* La2Cu5PdNi4 [Cmmm, #65]: MACE-MPA-0 (machine-learned potential) formation energy -0.29 eV/atom
* (100)-oriented Ga2AlP3 surface [C2, #5], 5.8 Å film: DFT-r2SCAN ionization energy 5.71 eV
* Ti2Pt2In, (100)-oriented film, about 7 Å thick (on the ordered crystal's own axes), with Cu for the outermost Pt: DFT-HSE06 (remark: doubtful) work function 3.96 eV
* Zr2TaS6 [C2/m, #12]: rVV10 density of states within about 0.2 eV of the Fermi level 0.360 states/eV per atom, shear modulus (Hill average) 26.56 GPa, Young's modulus (Hill average) 65.82 GPa, Poisson's ratio (Hill average) 0.239
* Mg2Hg2Te3Se [Pm]: PET-OMAD-S (machine-learned potential) bulk modulus 38 GPa
* Mn2Fe3Ni7 [F222, #22], Pt_Ni (site 3 of 5), 14.3% Pt: DFT-HSE06 density of states within about 0.4 eV of the Fermi level 0.272 states/eV per atom, spin polarisation near the Fermi level -17.67 %, net spin moment of the cell 22.55 μB, largest spin moment on one atom 3.975 μB
* (110)-oriented MnAuAg surface [I4mm, #107], 9.4 Å film: r2SCAN+rVV10 surface energy 1.35 J/m2
* BaSr3Se3Te [Pmmm]: MACE-MPA-0 (machine-learned potential) formation energy -1.98 eV/atom
* Sc2InHf2N5 [C2/m, #12], neutral Vac_N (next to 3 Hf and 3 Sc), 30-atom cell, from the pure elements: MACE-MPA-0 (machine-learned potential) formation energy 4.14 eV
* tolovkite (IrSbS) [P2_13, #198], (001) surface plane, 6.0 Å film: HISS calculated smallest direct gap 1.286 eV
* Ta6Al7, (10-11)-oriented film, about 13 Å thick, with Si for the outermost Al: DFT-PBEsol work function 4.01 eV
* Ti6PtGe2 [P-62m, #189]: DFT-PBEsol lowest optical phonon at the zone centre (negative if imaginary) 109.0 cm⁻¹
* TaGeTe4 [Cmc21], sheet, 1 layer: PET-OMAD-S (machine-learned potential) (remark: doubtful: it includes the strain energy of another functional's geometry) formation energy -0.18 eV/atom
* Sr2MgPd4Sb3 [P-4m2, #115], Bi_Sb (5-fold site), 16.7% Bi: HISS density of states within about 0.4 eV of the Fermi level 0.308 states/eV per atom
* (101)-oriented ordered CoIn0.2Al0.8 surface [P4/mmm, #123], 11.1 Å film: HISS net magnetic moment 0.66 μB/atom
* Co2Ag2CuRu [C2/m]: DFT-PBEsol volume 13.5 Å³/atom